Li5Pd4Pt (P4/m) / r2SCAN meta-GGA / ΔHf: -0.4 eV atom⁻¹
K2AgAlAs2 (Ibam) / HSE06 hybrid DFT / ΔHf: -0.5 eV atom⁻¹
SmPd2Bi (Fm-3m) / r2SCAN meta-GGA / ΔHf: -0.8 eV atom⁻¹
PaGeTe (P4/nmm) / optB86b-vdW / ΔHf: -0.7 eV atom⁻¹
Li3Nd2Te12Se2 (P-4m2) / vdW-DF3-opt2 / ΔHf: -0.7 eV atom⁻¹
OF2 (oxygen difluoride) (Aea2) / r2SCANh / ΔHf: 0.0 eV atom⁻¹
CaBe2O3 (P-62m) / HSE06 hybrid DFT / ΔHf: -2.9 eV atom⁻¹
Sn2TaMoO6 (Fm-3m) / r2SCAN+U / ΔHf: -2.0 eV atom⁻¹